Simulation summary

Formula	System	Functional	Remark	Thermochemical threshold energy at 0 K [eV]
the gas-phase dissociative electron attachment e⁻ + AlH2(hmds) → AlH2⁻ + hmds	hmds: bis(trimethylsilyl)amido	r²SCAN-D4//ωB97X-D3(BJ)	not checked against measurements	3.55
gas-phase dissociative electron attachment e⁻ + nPrNH2 → CH3CH2CHNH2⁻ + H	parent molecule: propylamine	CCSD(T)//ωB97X-D3(BJ)	not checked against measurements	4.16
gas-phase dissociative electron attachment e⁻ + GaHEt2 → GaEt2 + H⁻	-	PBE0-D3(BJ)//ωB97X-D3(BJ)	not checked against measurements	2.67
gas-phase EI fragmentation TeHI + e⁻ → [TeH]⁺ + I + 2e⁻	-	B2GP-PLYP-D3(BJ)//ωB97X-D3(BJ)	not checked against measurements	10.54
the gas-phase dissociative electron attachment e⁻ + YH2(NH2) → YH(NH2)⁻ + H	-	CCSD(T)//ωB97X-D3(BJ)	not checked against measurements	2.10
dissociation of an isolated SiHCl<sub>2</sub>I molecule into SiHCl<sub>2</sub> and I⁻ upon capture of a free electron	-	ωB97M-V//ωB97X-D3(BJ)	not checked against measurements	0.19
gas-phase EI fragmentation ZrOF + e⁻ → [ZrO]⁺ + F + 2e⁻	-	r²SCAN-D4//ωB97X-D3(BJ)	not checked against measurements	13.18
gas-phase dissociative ionization e⁻ + SbMe2(iPr) → SbMe(iPr)⁺ + CH3 + 2 e⁻	-	B2GP-PLYP-D3(BJ)//ωB97X-D3(BJ)	not checked against measurements	9.70
the gas-phase ion-pair formation e⁻ + ScCl2(SMe) → ScCl(SMe)⁺ + Cl⁻ + e⁻	-	B2GP-PLYP-D3(BJ)//ωB97X-D3(BJ)	not checked against measurements	8.27
gas-phase dissociative ionization e⁻ + Hf(OEt)3 → Hf(OEt)2 + OEt⁺ (rearranged) + 2 e⁻	-	ωB97M-V//ωB97X-D3(BJ)	not checked against measurements	11.00
gas-phase dissociative electron attachment e⁻ + phenol → C6H5O (SMILES Oc1[c]cccc1) + H⁻	-	r²SCAN-D4//ωB97X-D3(BJ)	not checked against measurements	3.89
gas-phase dissociative electron attachment e⁻ + In(MeCp)Me2 → InMe2⁻ + MeCp	-	B2GP-PLYP-D3(BJ)//ωB97X-D3(BJ)	not checked against measurements	1.39
the gas-phase dissociative electron attachment e⁻ + C2F3Cl → C2F3 + Cl⁻	parent molecule: chlorotrifluoroethylene	r²SCAN-D4//ωB97X-D3(BJ)	not checked against measurements	0.48
gas-phase dissociative ionization e⁻ + CoMe(CO)3 → Co(CO)3⁺ + CH3 + 2 e⁻	-	B2GP-PLYP-D3(BJ)//ωB97X-D3(BJ)	not checked against measurements; a ground state's spin is unsure	9.88
gas-phase ion-pair formation e⁻ + Hf(NEtMe) → Hf⁺ + NEtMe⁻ + e⁻	-	r²SCAN-D4//ωB97X-D3(BJ)	not checked against measurements; an atom's spin-orbit lowering may be too small	9.85
gas-phase dissociative electron attachment e⁻ + iPrNH2 → (CH3)2CNH2 + H⁻	parent molecule: isopropylamine	CCSD(T)//ωB97X-D3(BJ)	not checked against measurements	3.14
gas-phase NCO⁺ formation via e⁻ + YCl<sub>2</sub>(NCO) → YCl<sub>2</sub> + NCO⁺ + 2e⁻	-	ωB97M-V//ωB97X-D3(BJ)	not checked against measurements	17.00
the gas-phase dissociative electron attachment e⁻ + HfO(OH)2 → HfO(OH) + OH⁻	-	r²SCAN-D4//ωB97X-D3(BJ)	not checked against measurements	3.42
gas-phase dissociative electron attachment e⁻ + BHEt2 → BHEt + C2H5⁻	-	ωB97M-V//ωB97X-D3(BJ)	not checked against measurements	4.59
dissociative electron attachment to gas-phase Ni(CO)(PF<sub>3</sub>) producing Ni(PF<sub>3</sub>)⁻ and CO	-	PBE0-D3(BJ)//ωB97X-D3(BJ)	not checked against measurements	1.12
dissociation of an isolated GaH<sub>2</sub>(NiPr<sub>2</sub>) molecule into GaH(NiPr<sub>2</sub>) and H⁻ upon capture of a free electron	-	ωB97M-V//ωB97X-D3(BJ)	not checked against measurements	2.71
dissociative electron attachment to gas-phase RhH(PF<sub>3</sub>)<sub>4</sub> producing RhH(PF<sub>3</sub>)<sub>3</sub>⁻ and PF<sub>3</sub>	-	B2GP-PLYP-D3(BJ)//ωB97X-D3(BJ)	not checked against measurements	-0.53
dissociation of an isolated AlF<sub>3</sub>(C<sub>2</sub>H<sub>4</sub>) molecule into AlF<sub>2</sub>(C<sub>2</sub>H<sub>4</sub>) and F⁻ upon capture of a free electron	-	B2GP-PLYP-D3(BJ)//ωB97X-D3(BJ)	not checked against measurements	2.89
gas-phase dissociative ionization e⁻ + AlMe3(OH2) → AlMe2(OH2) + CH3⁺ + 2 e⁻	-	r²SCAN-D4//ωB97X-D3(BJ)	not checked against measurements	13.53